DFT results

## cubic diamond (carbon), pair made of a native carbon interstitial and the hydrogen interstitial, charge 0, Cs symmetry, local vibrational mode: the 3rd highest of 7, a bend or wag of H across its bond to C
PBEsol at r2SCAN's lattice results
harmonic wavenumber: 1754 cm-1

## β-Si3N4(0001) surface terminated with 6.0 OH and 6.0 NH per nm², band of the antisymmetric Hf-Cl stretch of Cl bonded to Hf (2 modes per cell) at the reacting site after the step O-H* + HfCl4 → O-HfCl3* + HCl, 1.5 nm² cell
PBEsol results
remark: such values missed their lab check in r2SCAN+rVV10; the product may have lower forms; less sure, as it couples to atoms that were held
harmonic wavenumber (intensity-weighted mean): 393 cm-1

## hydroxyl-terminated α-Al2O3(0001) (15.3 μ-OH/nm²), band of the C-C stretch of CH3 bonded to C (mixed with the rock of CH3 bonded to C; one mode per cell) at the reacting site after the step O-H* + Ru(EtCp)2 → O-Ru(EtCp)* + EtCpH, 1.4 nm² cell
PBEsol results
remark: such values missed their lab check in r2SCAN+rVV10; the product may have lower forms
harmonic wavenumber: 957 cm-1

## otherwise H-passivated Si(001)-(2×1) surface, band of the symmetric Si-H stretch of SiH3 bonded to Si (one mode per cell) at the reacting site after the step SiH3CH3(g) → SiH3* + CH3* (at the two atoms of one dimer (bare Si and bare Si)), 2.4 nm² cell
rev-vdW-DF2 results
remark: the product may have lower forms
harmonic wavenumber: 2122 cm-1

## amorphous InGaZnO4 surface with 6.9 OH groups per nm², band of the wag of SiH2 bonded to two O (one mode per cell) at the reacting site after the step O-SiH2(NEt2)* + H2O → O-SiH2(OH)* + HNEt2 (earlier: SiH2(NEt2)2 binds at O-H and loses NEt2 as HNEt2), 1.2 nm² cell
r2SCAN+rVV10 results
remark: such values missed their lab check in r2SCAN+rVV10; one small patch, and a learned potential made the glass; the product may have lower forms
harmonic wavenumber: 940 cm-1
harmonic wavenumber with D in place of H: 688 cm-1

## AlN(10-10), with one NH2 on each top Al and one H on each top N, band of the Si-N stretch of NH bonded to Al and Si (mixed with the skeletal bend at Si bonded to three C and N; one mode per cell) at the reacting site after the step N-H* + SiMe3(NMe2) → N-SiMe3* + HNMe2, 0.9 nm² cell
PBEsol results
remark: the product may have lower forms
harmonic wavenumber: 905 cm-1

## HfSiO4 (I41/amd), N on O's site next to a vacancy of O, charge +2, Cs symmetry, local vibrational mode: the only one, mainly a stretch of Si-N, in a phonon gap
RPBE at r2SCAN's lattice results
remark: its lab check passed, but had no case like this
harmonic wavenumber: 825 cm-1

## 2H-WSe2 (P63/mmc), O on Se's site next to a vacancy of Se, 2H polytype, at the measured lattice, charge -1, Cs but nearly C3v symmetry, local vibrational mode: the 2nd highest of 3
RPBE results
harmonic wavenumber: 472 cm-1

## α-quartz germanium(IV) oxide (P3_121), pair made of a substitutional phosphorus impurity at the germanium site and a substitutional yttrium impurity at the germanium site, charge 0, C1 symmetry, local vibrational mode: the highest of 9, mainly a stretch of O-P
HSE06 at r2SCAN's lattice results
remark: its lab check passed, but had no case like this
harmonic wavenumber: 1212 cm-1

## HfO2 (Pca21), Ti on Hf's site next to interstitial H, charge +2, C1 symmetry, local vibrational mode: the 3rd highest of 3, a bend or wag of H across its bond to O
r2SCAN results
remark: may lie within the host's longitudinal optical band
harmonic wavenumber: 798 cm-1

## bixbyite diindium trioxide, pair made of a substitutional nitrogen impurity at the oxygen site and a substitutional tin impurity at the indium site, charge 0, C1 symmetry, local vibrational mode: the only one
RPBE at r2SCAN's lattice results
remark: its lab check passed, but had no case like this
harmonic wavenumber: 704 cm-1

## zinc telluride (F-43m), substitutional nitrogen impurity at the tellurium site, charge -1, Td symmetry, local vibrational mode: the highest of 2, 3-fold degenerate
HSE06 at r2SCAN's lattice results
harmonic wavenumber (64-site cell, one k-point): 519 cm-1

## α-quartz SiO2(10-10) with a vicinal OH density of 7.6 per nm², band of the Si-O stretch of OH bonded to Si (one mode per cell) at the reacting site before the step O-H* + SiMe3(NMe2) → O-SiMe3* + HNMe2, 1.3 nm² cell
HSE06-D3(BJ) results
remark: such values missed their lab check in r2SCAN+rVV10; less sure, as it couples to atoms that were held
harmonic wavenumber: 919 cm-1

## wurtzite gallium mononitride (P6_3mc), pair made of a substitutional arsenic impurity at the nitrogen site and a substitutional boron impurity at the gallium site, charge +4, C1 symmetry, local vibrational mode: the 2nd highest of 5 found about its light atoms
r2SCAN results
remark: further local modes may be missing
harmonic wavenumber: 988 cm-1
harmonic wavenumber (¹⁰B in place of ¹¹B at the defect's B): 1021 cm-1
harmonic wavenumber (¹⁵N in place of ¹⁴N at an N 1.47 Å from the defect's B): 981 cm-1

## bare h-La2O3(0001), band of the La-O stretch of O bonded to Hf and two La (mixed with the Hf-Cl stretch of Cl bonded to Hf; one mode per cell) at the reacting site after the step HfCl4 → HfCl3* + Cl*, 1.2 nm² cell
PBEsol results
remark: such values missed their lab check in r2SCAN+rVV10; other bonds also changed, which the equation doesn't show; the product may have lower forms; less sure, as it couples to atoms that were held
harmonic wavenumber: 321 cm-1

## (2×2)-O/Ru(0001), 0.25 ML in hcp hollow sites, band of the antisymmetric deformation of CH3 bonded to N (mixed with the antisymmetric deformation of CH3 bonded to Si; the 2nd highest in wavenumber of 3 such; 2 modes per cell) at the reacting site after the step SiMe3(NMe2) → SiMe3* + NMe2*, 1.0 nm² cell
PBEsol results
remark: such values missed their lab check in r2SCAN+rVV10; the product may have lower forms
harmonic wavenumber (intensity-weighted mean): 1399 cm-1